α-quartz SiO2 in P3221, Ag on Si's site, charge +1, spin 1, about C1 symmetry
functional: hybrid DFT (HSE06)
remark: a lower, rearranged state exists; may be spin-contaminated
combined contribution of all silver atoms to the net spin magnetisation: 0.03 electrons
combined contribution of all oxygen atoms to the net spin magnetisation: 1.99 electrons
combined contribution of all silicon atoms to the net spin magnetisation: -0.02 electrons